DFT results

Calculations on Cs2MoOF5 (space group I4mm) with r2SCAN yield a lowest ω_opt(Γ) (< 0 if imaginary) of 55.66 cm^-1.
Calculations on ScPtSn (space group F-43m) with r2SCAN yield a computed bandgap energy of 0.0 eV.